hybrid DFT (HSE06) run on monoclinic CuRhP2O7 [P2_1] finished: calculated energy gap = 2.08 eV
DFT (r2SCAN) run on TiPd3 [P63/mmc] finished: bulk modulus K = 196 GPa
DFT (r2SCAN) run on rhombohedral Li5Zn2N3 [R3m] finished: cell volume per atom = 11.2 Å3/atom
DFT (r2SCAN) run on (1 3 1)-oriented monoclinic Mg2PaN3 surface [C2/m] finished: surface energy per unit area = 0.89 J/m2
hybrid DFT (HSE06) run on rhombohedral CaSc2Se4 [R-3m] finished: calculated energy gap = 2.25 eV
hybrid DFT (HSE06) run on orthorhombic ZnSeO3 [Pnma] finished: enthalpy of formation = -1.05 eV atom⁻¹; vs experimental value: ZnSeO3 (phase not stated): formation enthalpy = -155.9 kcal/mol (298 K)
r²SCAN+rVV10 run on SnGeSe2 [R3m], (10-17) surface finished: surface energy per unit area = 0.34 J/m2
DFT (r2SCAN) run on (0 0 1)-oriented tetragonal Ba4Zr3TiO12 surface [P4/mmm] (remark: with the H2O split) finished: Ead of H2O on a metal(loid) cation = -1.20 eV, ΔΔE_ads(H2O − NH3) at a metal/metalloid ion site = -0.36 eV
DD-r²SCANH with spin-orbit coupling run on monoclinic HgCdBe3Se5 [Cc] finished: calculated energy gap = 2.88 eV
hybrid DFT (HSE06) run on tetragonal KLiO [P4/nmm] finished: enthalpy of formation = -1.30 eV atom⁻¹
DFT (r2SCAN) run on cubic RuGe [Pm-3m] finished: magnetic moment per atom = 0.00 μB/atom
DFT (r2SCAN) run on orthorhombic FeNi3 [Cmmm] finished: volumetric mass density = 8.86 g/cc, energy relative to competing phases = 39 meV per atom, energy of cohesion = 4.75 eV atom⁻¹, DOS at the Fermi level = 0.70 per eV per atom